disordered RuO2/Ru(0001) with 3.8 OH nm⁻², a stand-in for ruthenium's native oxide, reaction Ru(tmm)(CO)3 → Ru(tmm)(CO)2* + CO (Ru(tmm)(CO)3 = tricarbonyl(trimethylenemethane)ruthenium) at a full inhibitor layer of (dimethylamino)trimethylsilane (bound by SiMe3(NMe2) + H* → SiC3H9* + C2H7N; 2.5 per nm²), less one molecule per cell,, 1.57 nm² surface unit cell, gas-phase pressure of 10 Pa by transition-state theory on rev-vdW-DF2//r2SCAN+rVV10 (remark: not checked against measurements; from a constrained structure, not a true saddle; its electronic state is in doubt; one patch of a glass that a learned potential made; the true top may be higher; with estimated vibrations) => lg(r_net / s⁻¹) per site, competing pathways excluded, T = 150 °C -12.1, lg(r_net / s⁻¹) per site, competing pathways excluded, T = 250 °C -10.0, lg(r_net / s⁻¹) per site, competing pathways excluded, T = 350 °C -8.6